At the transition-state theory on r2SCAN+rVV10 level, bis(cyclopentadienyl)nickel adsorbed on methyl-terminated amorphous SiO₂ with residual OH (2.8 Si-CH₃ and 1.4 OH per nm²), a model of SiOCH (1.45 nm² supercell, gas pressure 10 Pa) (remark: not checked against measurements; one patch of a glass that a learned potential made; the slab may have a lower form) shows a log10 of the equilibrium fractional coverage by the intact molecule, ignoring reactions (250 °C) of -7.2.

At the transition-state theory on r2SCAN+rVV10 level, MoCl5 adsorbed on a full inhibitor layer of butanethiol (bound by BuSH → C4H9S* + ½ H2; 5.6 per nm²), less one molecule per cell, on bare Cu(110) (1.08 nm² cell, gas at 10 Pa) (remark: not checked against measurements; it binds more strongly between the inhibitors; the adsorbed precursor is ionized, so this holds only at about one per cell; with estimated vibrations) shows a log10 of the equilibrium fractional coverage by the intact molecule, ignoring reactions (400 °C) of -1.7.